- YSc2AlN4 (Cm), ordering with Cm symmetry, 46% of pairs unlike: SCAN (remark: doubtful: it includes the strain energy of another functional's geometry) energy relative to the Cm order with 54% unlike pairs 25.95 meV/atom
- GaAlB2N4 (P1), ordering with P1 symmetry, 58% of pairs unlike: MS2 (remark: doubtful: it includes the strain energy of another functional's geometry) energy relative to the Cm order with 54% unlike pairs -80.66 meV/atom